Computed values

With DFT-r2SCAN, we obtain for Sr2Mg3Au6 (space group R-3c) a states at the Fermi level of 0.35 per eV per atom.
Calculations on Sc₃Fe₇B₂ (space group R3̄m, rhombohedral) with DFT-r2SCAN yield a bulk modulus of 146 GPa.
With DFT-r2SCAN, we obtain for ZrCoNiSn (space group F4̄3m, cubic) a states at Fermi level with spin-orbit coupling of 0.41 per eV per atom.
With DFT-r2SCAN, we obtain for LaRuC₂ (space group Amm2, orthorhombic) a shear modulus of 46.3 GPa, a Young's modulus of 126 GPa, a Poisson ratio of 0.36, a density of 7.20 g/cm³, a hydrostatic bulk modulus of 146 GPa and a universal anisotropy index of 2.4.
Calculations on PtIrTe₆ (space group R3̄, rhombohedral) with r2SCAN+rVV10 yield a reflectance (450 nm) of 59 %, a reflectance (550 nm) of 63 %, a reflectance (633 nm) of 59 % and a reflectance (650 nm) of 59 %.
With r2SCAN+rVV10, we obtain for KCmTe4 (space group P4/nbm) an electron mass (in the ab plane) of 0.51 m_e and an electron mass (along c) of 13 m_e.
Calculations on Ba₂PuO₂(AsO₄)₂ (space group C2/m, monoclinic) with DFT-r2SCAN yield a site moments (Pu) of 1.63 μB.
With DFT-r2SCAN, we obtain for Pd2Pt3In2 (space group C2/m) a bulk modulus of 178 GPa.
Calculations on Ba₃Np₂VO₉ (space group Cc, monoclinic) with r2SCAN+U yield an energy above hull of 65 meV/atom and a density of 7.75 g/cm³.
Calculations on KPbSbBr6 (space group P-31c) with r2SCAN+rVV10 shifted to the HSE06 gap yield an onset of direct absorption at 1 per μm of 3.54 eV, a calculated onset above band gap of 0.09 eV, an onset of direct absorption at 10 per μm of 3.74 eV, a direct absorption at 589 nm of 0.00 per μm and an efficiency of an ideal solar cell 0.5 μm thick by direct absorption of 1.1 %.
Calculations on NaMoP₂O₇ (space group P2₁/c, monoclinic) with r2SCAN+U yield a field gradient Vzz (Na) of -0.88 ×10²¹ V/m², a field gradient's asymmetry (Na) of 0.46, a quadrupole coupling size (Na) of 2.22 MHz, a highest NQR line (Na) of 1.15 MHz, a field gradient Vzz (Mo) of -0.67 ×10²¹ V/m² and a field gradient's asymmetry (Mo) of 0.57.
Calculations on LaBi₅O₉ (space group Cm, monoclinic) with DFT-r2SCAN yield a density of 8.62 g/cm³.